DFT results

- bare buckled-dimer Si(100)-p(2×2) + Cl (6.8 nm⁻²), recoil ejection of Cl from the surface, outermost Cl atom with 1 Cl-Si bond to the surface, recoil along the outward surface normal, 1.18 nm² cell, 0 K: r²SCAN molecular dynamics (remark: this method missed its lab check on differences between elements' cohesive energies; from the kinematics of one elastic head-on hit from behind, so not a sputtering threshold) minimum He ion energy to give the threshold recoil 13.8 eV, minimum Ne ion energy to give the threshold recoil 5.43 eV, minimum Ar ion energy to give the threshold recoil 5.04 eV, minimum Kr ion energy to give the threshold recoil 6.01 eV, minimum Xe ion energy to give the threshold recoil 7.50 eV, minimum electron energy to give the threshold recoil 75.6 keV
- initially adsorbate-free TiN(100) slab with Cl added at an areal density of 1.4 nm⁻², recoil ejection of Cl from the surface, outermost Cl atom with 1 Cl-Ti bond to the surface, recoil along the outward surface normal, 0.71 nm² cell, 0 K: r²SCAN molecular dynamics (remark: not checked against measurements; the fragment may still share charge with the slab where its flight was stopped; from the kinematics of one elastic head-on hit from behind, so not a sputtering threshold) minimum He ion energy to give the threshold recoil 11.9 eV, minimum Ne ion energy to give the threshold recoil 4.70 eV, minimum Ar ion energy to give the threshold recoil 4.36 eV, minimum Kr ion energy to give the threshold recoil 5.20 eV, minimum Xe ion energy to give the threshold recoil 6.49 eV, minimum electron energy to give the threshold recoil 65.9 keV
- α-cristobalite SiO2(101) slab bearing 4.9 fluorine atoms per square nanometer, recoil ejection of O from the surface, O knocked outward at 0° to the surface normal, starting 1.42 Å below the highest atom, 2 O-Si bonds to the substrate, 1.63 nm² supercell at 0 K: r²SCAN molecular dynamics (remark: not checked against measurements; from the kinematics of one elastic head-on hit from behind, so not a sputtering threshold) minimum He ion energy to give the threshold recoil 18.1 eV, minimum Ne ion energy to give the threshold recoil 11.8 eV, minimum Ar ion energy to give the threshold recoil 14.2 eV, minimum Kr ion energy to give the threshold recoil 21.6 eV, minimum Xe ion energy to give the threshold recoil 30.0 eV, minimum electron energy to give the threshold recoil 78.6 keV